Computed values

We ran GGA-PBE on In₃PAsBi (Pm) (under biaxial strain of -1.6% in the (001) plane) and found that its first-shell Bi bond distance (max.) is 2.916 angstrom and its strain along the (001) plane normal is 0.959 %.
We ran GGA-PBE on MgBi2SnO6 (Cm) (at 2.5 GPa) and found that its first-shell Bi bond distance (max.) is 2.578 angstrom and its volumetric change is -3.188 %.
When Bi-IV (Cmce) (ε$_{biax}$ = -0.5% in the (001) plane) is calculated with GGA-PBE, the first-shell Bi bond distance (max.) is 3.774 angstrom and the strain along the (001) plane normal is 0.401 %.
We ran PBE+D3(BJ) on orthorhombic Bi$_2$S$_3$ (Pnma) (under uniaxial strain of +1% in the [010] direction) and found that its first-shell Bi bond distance (max.) is 3.246 angstrom and its average strain perpendicular to the loading direction is -0.302 %.
When monoclinic Bi$_4$MgO$_{12}$Zn (Pm) (ε$_{biax}$ = +0.8% in the (001) plane) is calculated with GGA-PBEsol, the first-shell Bi bond distance (max.) is 2.185 angstrom and the strain along the (001) plane normal is -0.543 %.
We ran GGA-PBE on NaBiO2 (C2/c) (-1.5% uniaxial strain along [001]) and found that its first-shell Bi bond distance (max.) is 2.374 angstrom and its average strain perpendicular to the loading direction is 0.513 %.
When monoclinic Bi$_2$Cl$_8$Hg$_3$S$_2$ (C2/m) (ε$_{biax}$ = -1% in the (001) plane) is calculated with r2SCAN+D3(BJ), the first-shell Bi bond distance (max.) is 3.072 angstrom and the strain along the (001) plane normal is 1.084 %.
When orthorhombic BiLiSe$_6$Zr$_2$ (Pmm2) (external pressure of 2 GPa) is calculated with GGA-PBEsol, the first-shell Bi bond distance (max.) is 2.877 angstrom and the volumetric change is -4.191 %.
We ran GGA-PBE on monoclinic BiSb (P2$_1$/m) (under uniaxial strain of -3% in the [001] direction) and found that its first-shell Bi bond distance (max.) is 3.515 angstrom and its average strain perpendicular to the loading direction is 0.529 %.
When orthorhombic AlAsBiIn (Pmm2) is calculated with GGA-PBEsol, the first-shell Bi bond distance (max.) is 2.845 angstrom.
We ran r²SCAN on monoclinic AsBi$_4$IO$_4$ (C2/m) (under uniaxial strain of +1.5% in the [001] direction) and found that its first-shell Bi bond distance (max.) is 2.457 angstrom and its average strain perpendicular to the loading direction is -0.298 %.
When monoclinic BiCuNi$_3$Sn$_2$ (Cm) (under uniaxial strain of -1% in the [001] direction) is calculated with GGA-PBEsol, the first-shell Bi bond distance (max.) is 2.837 angstrom and the average strain perpendicular to the loading direction is 0.402 %.